Simulation summary

[r2SCAN] CuInSe₄Si (space group I4̄) (remark: doubtful): harmonic mean of the directional hole effective masses = 0.444 mₑ
[PBEsol] PdPtSi₂TiZr (space group I2₁2₁2₁): harmonic mean of the directional hole effective masses = 0.690 mₑ, shear modulus (VRH average) = 66.22 GPa, Young's modulus (Voigt–Reuss–Hill average) = 175.0 GPa, highest phonon frequency at q = 0 for the cell used in the calculation = 345.4 cm⁻¹, energy relative to the composition-weighted average of ZrTiPt₂Si₂ and ZrTiPd₂Si₂ in their P4̄m2 forms = 0.417 meV per atom, ν (Hill average) = 0.321
[mBJ] KScTe₂ (space group P3̄m1): harmonic mean of the directional hole effective masses = 0.369 mₑ
[PBEsol] Ag2CdHfSe2Te2 (space group Fmm2): harmonic mean of the directional hole effective masses = 0.572 mₑ
[r2SCAN] BiCa₂P₂Pb₂SbSr₂ (space group Cm): harmonic mean of the directional hole effective masses = 0.580 mₑ
[PBEsol] MgN₄Sc₂Zr (space group I4̄2m): harmonic mean of the directional hole effective masses = 1.742 mₑ, shear modulus (VRH average) = 45.67 GPa, Young's modulus (Voigt–Reuss–Hill average) = 123.4 GPa, elastic tensor component C11 = 167.4 GPa, elastic tensor component C12 = 121.3 GPa
[PBEsol] AgLuOS (space group Cmme) (remark: doubtful): harmonic mean of the directional hole effective masses = 0.412 mₑ
[TM] ordered Mg₀.₂Cd₀.₄Zn₀.₄S (space group Imm2): harmonic mean of the directional hole effective masses = 0.503 mₑ
[r2SCAN] Ba₂Ca₄SSe₅ (space group C2): harmonic mean of the directional hole effective masses = 0.487 mₑ, highest phonon frequency at q = 0 for the cell used in the calculation = 220.1 cm⁻¹
[r2SCAN] BaSr2H3O3Br3 (space group R3): harmonic mean of the directional hole effective masses = 1.139 mₑ, highest phonon frequency at q = 0 for the cell used in the calculation = 3731 cm⁻¹, energy relative to the composition-weighted average of SrHOBr and BaHOBr in their P3m1 forms = -2.476 meV per atom
[r2SCAN+D3(BJ)] TeAsCl (space group P63mc): harmonic mean of the directional hole effective masses = 0.753 mₑ
[HSE06] NaZrAsO5 (space group C2/c) (remark: doubtful): harmonic mean of the directional hole effective masses = 0.792 mₑ
[HLE16] CaMg₅N₄ (space group C2) (remark: doubtful): harmonic mean of the directional hole effective masses = 0.653 mₑ
[r2SCAN] Cl₂La₂O₃Pb₂S (space group Pm) (remark: doubtful): harmonic mean of the directional hole effective masses = 4.567 mₑ
[TM] Sr2SiF8 (space group C2/m) (remark: doubtful): harmonic mean of the directional hole effective masses = 2.705 mₑ
[r2SCAN+D4] Ca₆S₂Se₃ (space group C2/m) (remark: doubtful): harmonic mean of the directional hole effective masses = 1.960 mₑ